First-principles data

KLiCo2O4 [R-3m] by DFT (PBEsol) → E_f -1.38 eV/atom
Os2BeB [P-6m2] by DFT (r2SCAN) → E_f -0.14 eV/atom
CsNaO [P4/nmm] by DFT (r2SCAN) → E_f -1.22 eV/atom
SrGa4As4 [P-3m1] by hybrid DFT (HSE06) → E_f -0.58 eV/atom
Li5S2Cl [P3m1] by DFT (r2SCAN) → E_f -1.62 eV/atom
PbTaSeS [P3m1] by DFT (r2SCAN) → E_f -0.88 eV/atom
CsLi4Cl5 [Pmc21] by DFT (r2SCAN) → E_f -2.10 eV/atom
Li2Zr(CN2)3 [R-3c] by DFT (r2SCAN) → E_f -0.69 eV/atom
LaAcBr4F2 [P-6m2] by r²SCAN+rVV10 → E_f -3.09 eV/atom
BaPbCl4 [Pmc21] by DFT (r2SCAN) → E_f -2.16 eV/atom
Hf4TiN5 [R-3m] by r²SCAN+rVV10 → E_f -1.97 eV/atom
Cs4Th3O8 [R-3m] by DFT (r2SCAN) → E_f -2.80 eV/atom
NaTiF5 [Immm] by DFT (PBEsol) → E_f -3.27 eV/atom
CsCr2NS2 [Pmm2] by r²SCAN+rVV10 → E_f -1.04 eV/atom
LaCoIn5 [P4/mmm] by DFT (r2SCAN) → E_f -0.33 eV/atom
perovskite-type YRh3B [Pm-3m] by DFT (r2SCAN) → E_f -0.83 eV/atom